r2SCAN+rVV10 run on a free-standing (110) film of 5 cation layers cut from polar orthorhombic (Pca21) HfO2, polar axis c, bare (remark: not checked against measurements) finished: mean metal–ligand bond distance ⟨d⟩ in metal layer 1 numbered from the termination with the higher vacuum level = 2.032 Å, mean metal–ligand bond distance ⟨d⟩ in metal layer 2 numbered from the termination with the higher vacuum level = 2.133 Å, mean metal–ligand bond distance ⟨d⟩ in metal layer 3 numbered from the termination with the higher vacuum level = 2.126 Å, mean metal–ligand bond distance ⟨d⟩ in metal layer 4 numbered from the termination with the higher vacuum level = 2.127 Å, mean metal–ligand bond distance ⟨d⟩ in metal layer 5 numbered from the termination with the higher vacuum level = 2.061 Å